Computed values

With ωB97M-V//ωB97X-D3(BJ), we obtain for the gas-phase dissociation CH2C≡CH⁻ → C2H + CH2⁻ (parent molecule: propargyl radical) (remark: not checked against measurements) a dissociation energy (T = 0 K) of 6.71 eV.

Calculations on the C2H3⁺ + O dissociation channel of the isolated, rearranged CH2CHO⁺ ion (parent molecule: vinoxy radical) with ωB97M-V//ωB97X-D3(BJ) (remark: not checked against measurements) yield a dissociation energy (T = 0 K) of 4.92 eV.

With ωB97M-V//ωB97X-D3(BJ), we obtain for the gas-phase dissociation SiMeBr2⁺ → SiMeBr⁺ + Br (remark: not checked against measurements) a dissociation energy (T = 0 K) of 3.91 eV.

With ωB97M-V//ωB97X-D3(BJ), we obtain for the gas-phase dissociation Ir(acac)3⁺ → Ir(acac)2⁺ + acac (acac: acetylacetonato) (remark: not checked against measurements) a dissociation energy (T = 0 K) of 3.40 eV.